We ran r2SCAN meta-GGA on an O atom (bonded to 1 In, 2 Ga and 1 Zn; 2.87 Å from the defect) at an O vacancy (charge 0; the missing O was bonded to 1 Ga and 3 Zn; nearest metals Ga at 1.5 Å, Zn at 1.5 Å, Zn at 2.6 Å, Zn at 2.7 Å and Ga at 3.6 Å) in amorphous InGaZnO4 (remark: such values missed their lab check; a learned potential made the glass) and found that its NQCC C_Q for ¹⁷O is 3.68 MHz and its η (EFG) is 0.29.
We ran r2SCAN meta-GGA on an O atom (bonded to 2 In and 2 Zn; 2.82 Å from the defect) at an O vacancy holding one H (charge -1; as H on metal; the missing O was bonded to 1 In and 3 Zn; nearest metals Zn at 1.8 Å, Zn at 2.1 Å, In at 2.2 Å, Zn at 2.4 Å and Zn at 3.3 Å) in indium zinc oxide (amorphous, 1 In per 1 Zn) (remark: such values missed their lab check; a learned potential made the glass; it may ionize in a larger cell; metals trap two of the electrons, and in HSE06 such forms are almost never as stable as charge +1) and found that its NQCC C_Q for ¹⁷O is -2.66 MHz and its η (EFG) is 0.22.